According to PET-OMat, anharmonic (SCPH), on a structure that the potential relaxed and DFT didn't, Ca3Cu8O11 (P2/m) (temperature: 300) has a lowest static phonon frequency in the supercell at 300 K (SCPH, machine-learned potential) of 19 cm⁻¹, a lowest static phonon frequency among unit-cell-doubling modes at 300 K from SCPH using a machine-learning interatomic potential of 19 cm⁻¹, a static SCPH frequency of the lowest zone-center optical mode (when polar) at 300 K using an MLIP of 29 cm⁻¹, a degree of anharmonicity at 300 K with zero-point vibrations included (SCPH, ML potential) of 0.29, a vibrational free energy at 300 K from SCPH with a machine-learned potential of 13.9 meV atom⁻¹ and a SCPH stabilisation temperature with a machine-learned force field of 0.0 K.